DFT results

LC-ωPBE-D3(BJ)/SMD//B3LYP-D4 with no outer waters predicts that the aqueous conversion of [Mn(C3H2O4)(H2O)4] (octahedral, sextet, ligand bound by 2 carboxyl O) to [Mn(C3H2O4)(H2O)5] (octahedral, sextet, ligand bound by 1 carboxyl O) (balanced by liquid water; ligand, in any protonation state: malonate) (remark: not checked against measurements) has a change in standard Gibbs free energy at 25 °C of 26.1 kJ mol⁻¹.
LC-ωPBE-D3(BJ)/SMD//B3LYP-D4 with no outer waters gives the aqueous conversion of [HfCl(OH)3(H2O)2] (distorted octahedral, singlet) to [HfCl(OH)3(H2O)3] (capped octahedral, singlet) (stoichiometry completed with H₂O(l)) (remark: not checked against measurements) a change in standard Gibbs free energy at 25 °C of 31.3 kJ mol⁻¹.
PBE0-D3(BJ)/SMD//B3LYP-D4 with no outer waters gives the aqueous conversion of [SbF(OH)2(H2O)] (seesaw, singlet) to [SbF(OH)2(H2O)2] (square pyramidal, singlet) (stoichiometry completed with H₂O(l)) (remark: not checked against measurements) a change in standard Gibbs free energy at 25 °C of 11.0 kJ mol⁻¹.
ωB97M-V/SMD//B3LYP-D4 with no outer waters predicts that the aqueous conversion of [Ti(C3H3O4)2(OH)2(H2O)] (distorted octahedral, singlet, ligand bound by 3 carboxyl O, protonated at carboxyl O ×2) to [Ti(C3H2O4)(C3H3O4)(OH)(H2O)] (octahedral, singlet, ligand bound by 4 carboxyl O, protonated at carboxyl O) (balanced by liquid water; ligand, in any protonation state: malonate) (remark: not checked against measurements) has a change in standard Gibbs free energy at 25 °C of -0.8 kJ mol⁻¹.
ωB97M-V/SMD//B3LYP-D4 with 12 explicit outer waters and a learned potential's vibrations gives the aqueous conversion of [Ni(C2HO4)(H2O)5]⁺ (octahedral, triplet, ligand bound by 1 carboxyl O, protonated at carboxyl O) to [Ni(C2HO4)(H2O)4]⁺ (octahedral, triplet, ligand bound by 2 carboxyl O, protonated at carboxyl O) (balanced by liquid water; ligand, in any protonation state: oxalate) (remark: not checked against measurements; unsure by about 10 kJ/mol) a change in standard Gibbs free energy at 25 °C of 13.0 kJ mol⁻¹.
PBE0-D3(BJ)/SMD//B3LYP-D4 with no outer waters predicts that the aqueous conversion of [Zn(C7H6N2)(OH)(H2O)2]⁺ (tetrahedral, singlet, ligand bound by 1 ring N, protonated at ring N) to [Zn(C7H6N2)(OH)(H2O)3]⁺ (trigonal bipyramidal, singlet, ligand bound by 1 ring N, protonated at ring N) (balanced by liquid water; ligand, in any protonation state: benzimidazole) (remark: not checked against measurements) has a change in standard Gibbs free energy at 25 °C of 7.9 kJ mol⁻¹.
r2SCAN-D4/SMD//B3LYP-D4 with no outer waters gives the aqueous conversion of [Sc(HO2)2(H2O)4]⁺ (distorted dodecahedral, singlet, ligand bound by 2 O and 2 OH, protonated at coordinated O ×2) to [Sc(HO2)2(H2O)3]⁺ (pentagonal bipyramidal, singlet, ligand bound by 2 O and 2 OH, protonated at coordinated O ×2) (balanced by liquid water; ligand, in any protonation state: peroxide) (remark: not checked against measurements) a change in standard Gibbs free energy at 25 °C of 8.4 kJ mol⁻¹.
ωB97M-V/SMD//B3LYP-D4 with no outer waters gives the aqueous conversion of [Fe(C3H6NO3)(H2O)4]²⁺ (octahedral, sextet, ligand bound by 1 alcohol O and 1 carboxyl O, protonated at amine N) to [Fe(C3H7NO3)(OH)(H2O)4]²⁺ (octahedral, sextet, ligand bound by 1 carboxyl O, protonated at alcohol O and amine N) (balanced by liquid water; ligand, in any protonation state: L-serinate) (remark: not checked against measurements) a change in standard Gibbs free energy at 25 °C of 10.2 kJ mol⁻¹.
r2SCAN-D4/SMD//B3LYP-D4 with no outer waters predicts that the aqueous conversion of [Cu(SO4)(OH)(H2O)3]⁻ (square pyramidal, doublet, ligand bound by 1 sulfuryl O) to [Cu(SO4)(OH)(H2O)2]⁻ (square pyramidal, doublet, ligand bound by 2 sulfuryl O) (balanced by liquid water; ligand, in any protonation state: sulfate) (remark: not checked against measurements) has a change in standard Gibbs free energy at 25 °C of -0.1 kJ mol⁻¹.
ωB97M-V/SMD//B3LYP-D4 with no outer waters gives the aqueous conversion of [Pt(C3H2O4)(H2O)2] (square planar, singlet, ligand bound by 2 carboxyl O) to [Pt(C3H3O4)(OH)(H2O)2] (square planar, singlet, ligand bound by 1 carboxyl O, protonated at carboxyl O) (balanced by liquid water; ligand, in any protonation state: malonate) (remark: not checked against measurements; a structure keeps a stray imaginary mode) a change in standard Gibbs free energy at 25 °C of 32.4 kJ mol⁻¹.
r2SCAN-D4/SMD//B3LYP-D4 with no outer waters predicts that the aqueous conversion of [Ce(NO3)(H2O)8]²⁺ (capped square antiprismatic, doublet, ligand bound by 1 O) to [Ce(NO3)(H2O)6]²⁺ (dodecahedral, doublet, ligand bound by 2 O) (balanced by liquid water; ligand, in any protonation state: nitrate) (remark: not checked against measurements; Ce's f orbital was held fixed, which can move it by several kJ/mol) has a change in standard Gibbs free energy at 25 °C of -7.2 kJ mol⁻¹.
r2SCAN-D4/SMD//B3LYP-D4 with no outer waters gives the aqueous conversion of [Sb(OH)3] (trigonal pyramidal, singlet) to [Sb(OH)3(H2O)] (seesaw, singlet) (stoichiometry completed with H₂O(l)) (remark: not checked against measurements) a change in standard Gibbs free energy at 25 °C of 9.5 kJ mol⁻¹.
LC-ωPBE-D3(BJ)/SMD//B3LYP-D4 with no outer waters predicts that the aqueous conversion of [Cu(C4H5NO4)(H2O)]⁻ (distorted T-shaped, singlet, ligand bound by 1 amine N and 1 carboxyl O) to [Cu(C4H5NO4)]⁻ (T-shaped, singlet, ligand bound by 1 amine N and 2 carboxyl O) (balanced by liquid water; ligand, in any protonation state: iminodiacetate) (remark: not checked against measurements) has a change in standard Gibbs free energy at 25 °C of -4.4 kJ mol⁻¹.
ωB97M-V/SMD//B3LYP-D4 with 12 explicit outer waters and a learned potential's vibrations gives the aqueous conversion of [TiO(C2H4O2)(H2O)4]²⁺ (octahedral, singlet, ligand bound by 1 carboxyl O, protonated at carboxyl O) to [Ti(C2H4O2)(OH)2(H2O)3]²⁺ (octahedral, singlet, ligand bound by 1 carboxyl O, protonated at carboxyl O) (balanced by liquid water; ligand, in any protonation state: acetate) (remark: not checked against measurements; unsure by about 10 kJ/mol) a change in standard Gibbs free energy at 25 °C of 15.0 kJ mol⁻¹.
ωB97M-V/SMD//B3LYP-D4 with 12 explicit outer waters and a learned potential's vibrations gives the aqueous conversion of [Ta(C6H6O7)(OH)3(H2O)] (octahedral, singlet, ligand bound by 1 alcohol O and 1 carboxyl O, protonated at carboxyl O ×2) to [Ta(C6H6O7)(OH)3] (octahedral, singlet, ligand bound by 1 alcohol O and 2 carboxyl O, protonated at carboxyl O ×2) (balanced by liquid water; ligand, in any protonation state: citrate) (remark: not checked against measurements; unsure by about 10 kJ/mol) a change in standard Gibbs free energy at 25 °C of 5.0 kJ mol⁻¹.
ωB97M-V/SMD//B3LYP-D4 with no outer waters predicts that the aqueous conversion of [Bi(H2O)8]³⁺ (square antiprismatic, singlet) to [Bi(H2O)9]³⁺ (tricapped trigonal prismatic, singlet) (stoichiometry completed with H₂O(l)) (remark: not checked against measurements) has a change in standard Gibbs free energy at 25 °C of 1.1 kJ mol⁻¹.
LC-ωPBE-D3(BJ)/SMD//B3LYP-D4 with no outer waters predicts that the aqueous conversion of [Zr(NO3)(OH)(H2O)5]²⁺ (dodecahedral, singlet, ligand bound by 2 O) to [Zr(NO3)(OH)(H2O)6]²⁺ (dodecahedral, singlet, ligand bound by 1 O) (balanced by liquid water; ligand, in any protonation state: nitrate) (remark: not checked against measurements) has a change in standard Gibbs free energy at 25 °C of 17.6 kJ mol⁻¹.
LC-ωPBE-D3(BJ)/SMD//B3LYP-D4 with no outer waters predicts that the aqueous conversion of [Cu(NO3)(H2O)3] (tetrahedral, singlet, ligand bound by 1 O) to [Cu(NO3)(H2O)2] (T-shaped, singlet, ligand bound by 1 O) (balanced by liquid water; ligand, in any protonation state: nitrate) (remark: not checked against measurements) has a change in standard Gibbs free energy at 25 °C of -6.5 kJ mol⁻¹.
PBE0-D3(BJ)/SMD//B3LYP-D4 with no outer waters gives the aqueous conversion of [Cu(C5H5N)(H2O)2]⁺ (distorted T-shaped, singlet, ligand bound by 1 ring N) to [Cu(C5H5N)(H2O)]⁺ (linear, singlet, ligand bound by 1 ring N) (balanced by liquid water; ligand, in any protonation state: pyridine) (remark: not checked against measurements) a change in standard Gibbs free energy at 25 °C of -4.4 kJ mol⁻¹.
ωB97M-V/SMD//B3LYP-D4 with no outer waters predicts that the aqueous conversion of [Ca(NH3)(H2O)7]²⁺ (square antiprismatic, singlet) to [Ca(NH3)(H2O)5]²⁺ (octahedral, singlet) (stoichiometry completed with H₂O(l)) (remark: not checked against measurements) has a change in standard Gibbs free energy at 25 °C of 8.7 kJ mol⁻¹.
ωB97M-V/SMD//B3LYP-D4 with no outer waters gives the aqueous conversion of [In(NH3)2(OH)(H2O)3]²⁺ (distorted octahedral, singlet) to [In(NH3)2(OH)(H2O)2]²⁺ (trigonal bipyramidal, singlet) (stoichiometry completed with H₂O(l)) (remark: not checked against measurements) a change in standard Gibbs free energy at 25 °C of 9.6 kJ mol⁻¹.
PBE0-D3(BJ)/SMD//B3LYP-D4 with no outer waters predicts that the aqueous conversion of [Ti(C6H5O7)(OH)(H2O)2] (distorted octahedral, singlet, ligand bound by 1 alcohol O and 2 carboxyl O, protonated at carboxyl O) to [Ti(C6H6O7)(OH)2(H2O)] (octahedral, singlet, ligand bound by 1 alcohol O and 2 carboxyl O, protonated at carboxyl O ×2) (balanced by liquid water; ligand, in any protonation state: citrate) (remark: not checked against measurements) has a change in standard Gibbs free energy at 25 °C of 4.5 kJ mol⁻¹.
r2SCAN-D4/SMD//B3LYP-D4 with no outer waters gives the aqueous conversion of [Si(C3H2O4)2(OH)(H2O)]⁻ (octahedral, singlet, ligand bound by 4 carboxyl O) to [Si(C3H2O4)(C3H3O4)(OH)2]⁻ (trigonal bipyramidal, singlet, ligand bound by 3 carboxyl O, protonated at carboxyl O) (balanced by liquid water; ligand, in any protonation state: malonate) (remark: not checked against measurements) a change in standard Gibbs free energy at 25 °C of -16.5 kJ mol⁻¹.
LC-ωPBE-D3(BJ)/SMD//B3LYP-D4 with no outer waters gives the aqueous conversion of [Zn(CH2N5)2(H2O)4] (octahedral, singlet, ligand bound by 2 ring N) to [Zn(CH2N5)2(H2O)2] (tetrahedral, singlet, ligand bound by 2 ring N) (balanced by liquid water; ligand, in any protonation state: 5-aminotetrazolate) (remark: not checked against measurements) a change in standard Gibbs free energy at 25 °C of -18.9 kJ mol⁻¹.